Simulation summary

We ran PBEsol on Ge3 Pd1 Pt3 Si1 [Pm, monoclinic] and found that its mean distance from the Pt site to its first shell of neighbours is 2.673 Å.